Computed values

formula, system, functional, remark, electron band-switching probability on reflection
"Rh-terminated Pnma Rh2Si(001) with a flat, clean surface", "cut with its top layer 0.66 Å above the next (Si) layer, primitive surface cell", DFT-r2SCAN, not checked against measurements, 0.30
"fcc Cu(331) with a flat, clean surface", primitive surface cell, DFT-r2SCAN, not checked against measurements, 0.00
clean and atomically smooth fcc Ir(331) surface, primitive in-plane cell, DFT-r2SCAN, not checked against measurements, 0.38
"CsCl-type NiAl(100), Ni termination, smooth bare surface", primitive in-plane cell, DFT-r2SCAN, not checked against measurements, 0.03
clean and atomically smooth fcc Rh(110) surface, primitive in-plane cell, DFT-r2SCAN, not checked against measurements, 0.25
"MnP-type NiSi(101), Si termination, smooth bare surface", "cut with its top layer 0.63 Å above the next (Si) layer, termination variant 1, primitive surface cell", DFT-r2SCAN, not checked against measurements, 0.32
"CsCl-type RuAl(100), Al termination, smooth bare surface", primitive in-plane cell, DFT-r2SCAN, not checked against measurements, 0.02
"L12 Al3Lu(111) with a flat, clean surface", primitive in-plane cell, DFT-r2SCAN, not checked against measurements, 0.32
"fluorite PtAl2(110) with a flat, clean surface", primitive in-plane cell, DFT-r2SCAN, not checked against measurements, 0.18
"Al-terminated P6322 Al5W(10-10) with a flat, clean surface", primitive surface cell, DFT-r2SCAN, not checked against measurements, 0.20
"CrB-type ZrAl(010), Zr termination, smooth bare surface", "terminated with the top layer 0.96 Å above the next ((Al)) layer, (1×1) surface cell", DFT-r2SCAN, not checked against measurements, 0.15
"hcp Ru(10-13) with a flat, clean surface", "cut with its top layer 0.20 Å above the next, primitive surface cell", DFT-r2SCAN, not checked against measurements, 0.52
"Si-terminated fluorite NiSi2(111) with a flat, clean surface", "terminated with the top layer 0.78 Å above the next ((Ni)) layer, (1×1) surface cell", DFT-r2SCAN, not checked against measurements, 0.22
"Al-terminated D022 Al3Nb(101) with a flat, clean surface", "cut with its top layer 0.88 Å above the next (Al) layer, termination variant 1, primitive surface cell", DFT-r2SCAN, not checked against measurements, 0.07
"TiSi₂(110) (C49 phase) with a clean, flat Si-terminated surface", "terminated with the top layer 0.50 Å above the next ((Ti)) layer, (1×1) surface cell", DFT-r2SCAN, not checked against measurements; a lower electronic state was found but not used, 0.11
"Cu-terminated θ-CuAl2(100) with a flat, clean surface", primitive in-plane cell, DFT-r2SCAN, not checked against measurements, 0.26
"Si-terminated ThSi2-type LaSi2(001) with a flat, clean surface", "cut with its top layer 1.09 Å above the next (Si) layer, primitive surface cell", DFT-r2SCAN, not checked against measurements, 0.07